{"compound": "a-InGaZnO₄ cooled at a rate of 270 × 10¹² K/s", "system": "Zn atom (bonded to 4 O at 1.92 to 2.03 Å), defect-free, melt-quenched sample 3", "method": "r2SCAN", "remark": "such values missed their lab check; a learned potential made the glass", "QCC C_Q for Zn-67 [MHz]": 20.5, "quadrupolar asymmetry parameter ηQ": 0.46}
{"compound": "amorphous oxide of Ga and Zn in the atomic ratio 1:1", "system": "Zn atom (neighbours O at 1.97, 2.01 and 2.11 Å; H at 1.66 Å; nearest metal Zn at 2.64 Å; 1.66 Å from the defect) at interstitial H (charge -1; as H on metal; nearest metals Zn at 1.7 Å, Zn at 1.9 Å, Zn at 2.3 Å, Zn at 2.8 Å and Zn at 3.0 Å)", "method": "LAK on r2SCAN geometries", "remark": "such values missed their lab check; a learned potential made the glass; usually not the lowest form at this charge; includes a lasting rearrangement of the glass", "QCC C_Q for Zn-67 [MHz]": 34.2, "quadrupolar asymmetry parameter ηQ": 0.56}
{"compound": "amorphous In-Ga-Zn-O (In:Ga:Zn = 1:3:2)", "system": "Zn atom (bonded to 4 O; to 5 O without the defect; 2.65 Å from the defect) at an O vacancy holding two H (charge +2; as one H on metal and a hydroxyl; the missing O was bonded to 2 In, 1 Ga and 1 Zn; nearest metals Ga at 1.7 Å, In at 2.2 Å, Zn at 2.6 Å, In at 2.7 Å and Ga at 3.7 Å)", "method": "r2SCAN", "remark": "such values missed their lab check; a learned potential made the glass", "QCC C_Q for Zn-67 [MHz]": 27.1, "quadrupolar asymmetry parameter ηQ": 0.17}
{"compound": "amorphous oxide of In and Zn in the atomic ratio 1:3", "system": "Zn atom (bonded to 4 O; 3.75 Å from the defect) at an O vacancy holding two H (charge +2; as one H on metal and a hydroxyl; the missing O was bonded to 1 In and 3 Zn; nearest metals Zn at 2.0 Å, Zn at 2.3 Å, Zn at 2.4 Å, In at 2.4 Å and Zn at 3.2 Å)", "method": "LAK on r2SCAN geometries", "remark": "such values missed their lab check; a learned potential made the glass", "QCC C_Q for Zn-67 [MHz]": -17.6}